First-principles data

At the PBEsol ΔSCF on HSE06 geometries level, an O atom (bonded to 2 Al at 1.69 to 1.70 Å with an angle of 137°; 3.1 Å from the defect's centre; 1.4 Å into the amorphous Al2O3 from the interface) at an O vacancy (charge 0; 1.0 Å into the amorphous Al2O3 from the interface) in a stack of As-terminated In<sub>0.5</sub>Ga<sub>0.5</sub>As(001)/Al<sub>2</sub>O<sub>3</sub> heterostructure (remark: atoms' shifts narrowly missed their lab check; one small model of the interface; the alloy is an ordered stand-in; includes a wider rearrangement of the stack) shows an O 1s binding energy shift relative to the average inside the defect-free amorphous Al<sub>2</sub>O<sub>3</sub> of -2.00 eV, an initial-state component of the O 1s binding-energy shift, referenced to the average peak position inside the pristine a-Al<sub>2</sub>O<sub>3</sub> of -1.52 eV and a screening contribution to the O 1s binding-energy shift with respect to the average inside the a-Al<sub>2</sub>O<sub>3</sub> without the defect of -0.48 eV.

According to PBEsol ΔSCF on r2SCAN+rVV10 geometries, an O atom (in C9H21O3Ti; bonded to C and Ti, and to Hf of the surface; one of 2 alike) of the adsorbed product of the step Ti(OiPr)4 → Ti(OiPr)3* + OiPr* on clean monoclinic HfO<sub>2</sub>(-111) slab (coverage 0.76 per nm²) (remark: not checked against measurements; the product may have lower forms) has an O 1s CLS relative to the O bonded to C and Ti in gas-phase titanium(IV) isopropoxide, Ti(OiPr)4 of 0.56 eV.

According to r2SCAN ΔSCF, Al on Ti's site next to Y on Ti's site in anatase TiO2 in I41/amd (charge -2, atom: O with 1 Ti at 1.82 Å, 1 Al at 1.85 Å and 1 Y at 2.10 Å, 1.9 Å from the defect) (remark: such values missed their lab check) has an O 1s BE shift vs. pristine crystal of -0.31 eV, an initial-state term of ΔE<sub>B</sub>(O 1s) (defective minus perfect crystal) of -0.79 eV and a core-hole screening component of the oxygen 1s XPS chemical shift vs. the defect-free crystal of 0.48 eV.

According to LAK ΔSCF on r2SCAN geometries, an O atom (neighbours Zn at 1.94 Å (which has 3 O), Zn at 1.98 Å (4 O), Zn at 1.98 Å (4 O), In at 2.16 Å (5 O); 3.17 Å from the defect) at an O vacancy (charge +2; the missing O was bonded to 1 In and 2 Zn; nearest metals In at 2.2 Å, Zn at 2.7 Å, Zn at 2.8 Å, Zn at 2.8 Å and Zn at 3.0 Å) in amorphous In-Ga-Zn oxide (In:Ga:Zn = 5:1:6) (remark: not checked against measurements; a learned potential made the glass; includes a lasting rearrangement of the glass; without the cell's charged background, about 0.2 eV higher per unit of positive charge) has an O 1s core-level shift (CLS) from the mean O binding energy in the pristine film of 0.51 eV.

At the PBEsol ΔSCF on HSE06 geometries level, an O atom (bonded to 1 Si at 1.62 Å and 2 Hf at 2.06 to 2.34 Å; 4.0 Å from the defect's centre; 0.9 Å into the amorphous HfO2 from the interface) at an O vacancy with added H (charge +1; 1.2 Å into the amorphous HfO2 from the interface) in a stack of a-HfO<sub>2</sub>/a-SiO<sub>2</sub> stack (remark: atoms' shifts narrowly missed their lab check; one small model of the interface) shows a ΔE<sub>B</sub>(O 1s) relative to the same atom in the defect-free system of 0.34 eV, an initial-state term of ΔE<sub>B</sub>(O 1s) relative to the same atom in the defect-free model of 0.40 eV and an O 1s chemical shift due to final-state effects, relative to the same atom in the defect-free system of -0.06 eV.

At the HSE06 ΔSCF on r2SCAN geometries level, an O atom (neighbours Zn at 1.92 Å (which has 4 O), Zn at 2.00 Å (4 O), In at 2.05 Å (6 O)) in a-In–Ga–Zn–O with cation ratio In:Ga:Zn = 2:1:2 (defect-free, quenched sample 7) (remark: not checked against measurements; a learned potential made the glass) shows an O 1s core-level shift (CLS) from the mean O binding energy in the pristine film of -0.68 eV.

According to HSE06 ΔSCF, an O atom (bonded to 1 S at 1.51 Å and 2 Hf at 2.27 to 2.35 Å; bonded to the added S; 1.5 Å into the amorphous HfO2 from the interface) at an O vacancy with added S (charge +6; 2.2 Å into the amorphous HfO2 from the interface) in a stack of a-HfO<sub>2</sub>/a-In<sub>2</sub>O<sub>3</sub> stack (remark: atoms' shifts narrowly missed their lab check; one small model of the interface; includes a wider rearrangement of the stack; includes this model's interface dipole) has an O 1s binding energy shift relative to the average inside the defect-free amorphous In<sub>2</sub>O<sub>3</sub> of 3.48 eV.

At the HSE06 ΔSCF level, an O atom (bonded to 2 Si at 1.60 to 1.71 Å with an angle of 128°; 2.2 Å from the defect's centre; 4.1 Å into the amorphous SiO2 from the interface at the Si face (0001) of 4H-SiC) at interstitial H (charge -1; 2.1 Å into the amorphous SiO2 from the interface at the Si face (0001) of 4H-SiC) in a stack of nitrided 4H-SiC/SiO<sub>2</sub> stack with (0001) and (000-1) interfaces (remark: atoms' shifts narrowly missed their lab check; one small model of the interface) shows an O 1s binding energy shift relative to the average inside the defect-free amorphous SiO<sub>2</sub> of -2.13 eV.

According to HSE06 ΔSCF on r2SCAN+rVV10 geometries, an O atom (in C7H9O3Ru; bonded to O and C; one of 2 alike) of the adsorbed product of the step O-Ru(EtCp)* + O3 → O-Ru(EtCpO3)* (earlier: Ru(EtCp)(dmpd) binds at O-H and loses dmpd as Hdmpd; dmpd = 2,4-dimethylpentadienyl) on (101) surface of α-cristobalite SiO<sub>2</sub> with a single-silanol density of 4.9 nm⁻² (coverage 0.61 per nm²) (remark: not checked against measurements; the product may have lower forms; less sure, as electrons probably drifted into a level that the hole pulls down) has an O 1s core-electron binding energy shift (ΔCEBE) relative to O bound to O in an isolated O<sub>3</sub> molecule of -2.50 eV.

At the r2SCAN ΔSCF on HSE06 geometries level, an O atom (bonded to 2 Si at 1.62 to 1.65 Å with an angle of 135°; 3.3 Å from the defect's centre; 1.1 Å into the amorphous SiO2 from the interface) at a Si vacancy (charge 0; 2.0 Å into the Si0.75Ge0.25 from the interface) in a stack of SiO2 on Si0.75Ge0.25(001) strained to Si (remark: atoms' shifts narrowly missed their lab check; one small model of the interface; the alloy is an ordered stand-in; atoms move off their sites) shows a ΔE<sub>B</sub>(O 1s) relative to the same atom in the defect-free system of 0.40 eV.

At the PBEsol ΔSCF on r2SCAN geometries level, Al on Y's site next to interstitial H in cubic Y2O3 in Ia-3 (charge +1, on the Y site with 6 O at 2.25 to 2.33 Å, atom: O with 1 H at 0.99 Å, 3 Y at 2.34 to 2.46 Å, 1 Al at 2.79 Å and 1 O at 2.79 Å, 1.0 Å from the defect) (remark: such values missed their lab check) shows an O 1s BE shift vs. pristine crystal of 1.95 eV.

At the HSE06 ΔSCF on r2SCAN geometries level, the Ga-vacancy pair (Ga<sub>Mg</sub>–V<sub>Mg</sub>) in rock-salt magnesium oxide (charge -1, atom: O with 1 Ga at 1.96 Å and 4 Mg at 2.00 to 2.15 Å, 2.0 Å from the defect) (remark: such values missed their lab check) shows an O 1s BE shift vs. pristine crystal of -0.48 eV.